Calculated properties

At the harmonic transition-state theory on RPBE//rev-vdW-DF2 level, the reaction IrO(hfac)* → Ir(hfac)* + O* on Ir(211) (hfac: hexafluoroacetylacetonate) shows a log10 k_fwd (s⁻¹) at 200 °C of 3.7, a log10 k_fwd (s⁻¹) at 300 °C of 5.1, a log10 k_fwd (s⁻¹) at 400 °C of 6.1 and a log10 of the site-normalized backward rate constant in s⁻¹ at unit coverages, 300 °C of 0.0.